compound	case	functional	remark	isotropic ¹¹⁵In HFCC [MHz]	principal hyperfine parameter A_ii of ¹¹⁵In (smallest in magnitude) [MHz]	second-strongest principal hyperfine coupling to the indium-115 nucleus [MHz]	largest-magnitude principal value of the ¹¹⁵In hyperfine tensor [MHz]
amorphous In-Ga-Zn-O (In:Ga:Zn = 10:1:1)	In atom (neighbours O at 2.06, 2.09, 2.10 and 2.18 Å; nearest metal In at 3.20 Å; 2.05 Å from the defect) at an O vacancy (charge +1; the missing O was bonded to 3 In; nearest metals In at 1.7 Å, In at 2.1 Å, In at 2.7 Å, In at 3.0 Å and In at 3.5 Å)	HSE06 on r2SCAN geometries	not checked against measurements; a learned potential made the glass; the structure isn't a minimum in HSE06; this method's Ga and In couplings were 30 to 70% too small in two measured radicals; the isotropic part lacks core polarization; this form is never the stable one in HSE06	375	332	336	459